Calculated properties

[HSEsol] Au3 Sc4 Sn1 (space group R3̄m, rhombohedral): density of states within about 0.4 eV of the Fermi level = 0.444 states/eV per atom
[r2SCAN meta-GGA] Sc2NiIn8 (space group P4/mmm): density of states within about 0.4 eV of the Fermi level = 0.377 states/eV per atom
[HSE06 hybrid DFT] SrPdIn4 (space group P21/m), Ca substituting for Sr, 1 in 4 (remark: doubtful): density of states within about 0.4 eV of the Fermi level = 0.339 states/eV per atom
[r2SCAN meta-GGA] C8 Hf7 Ti1 (space group C2/m, monoclinic), Zr_Hf defect (site 4 of 4), substitution level 1/14: density of states within about 0.4 eV of the Fermi level = 0.130 states/eV per atom
[r2SCAN meta-GGA] Ce2 Cu1 Ga3 Pd4 (space group P4̄m2, tetragonal) (remark: doubtful: the cells may be in different spin or electronic states, so their differences needn't come from the stated change): density of states within about 0.4 eV of the Fermi level = 1.010 states/eV per atom, spin polarisation near the Fermi level = 47.10 %, largest spin moment on one atom = 0.885 μB
[r2SCAN+rVV10] Hf2 Ni2 Si3 Zr1 (space group C2/m, monoclinic), Ag_Ni defect (site 1 of 2), substitution level 1/12: density of states within about 0.4 eV of the Fermi level = 0.469 states/eV per atom
[DFT (PBEsol)] In2 Sc1 Zn1 (space group Cmcm, orthorhombic): density of states within about 0.4 eV of the Fermi level = 0.437 states/eV per atom
[DFT-LDA] As4 Ga6 N1 Sb1 (space group Cm, monoclinic), neutral Gaᵢ defect, supercell size: 36 atoms: density of states within about 0.4 eV of the Fermi level = 0.140 states/eV per atom